When orthorhombic Pmc2₁ MgZnO2 with W at 1.3×10²¹ cm⁻³ on 6.25% of Mg sites (ordered alloy, periodic array of neutral dopants, at the undoped r2SCAN lattice, site symmetry m, no spin-orbit coupling) is calculated with TASK on r2SCAN geometries (remark: not checked against measurements; another form is close in energy, and other methods may prefer it), the mean energy of the second-lowest minority-spin W d level in the conduction band above the valence band edge is 6.26 eV, the second-lowest minority-spin W d conduction-band level, bottom above the VBM is 5.87 eV, the highest energy of the second-lowest minority-spin tungsten d level in the conduction band above the valence-band top is 6.60 eV, the occupation of the second-lowest W-d state within the conduction band (minority-spin channel) is 0.0 % and the fraction on W of the second-lowest minority-spin W d level in the conduction band is 53 %.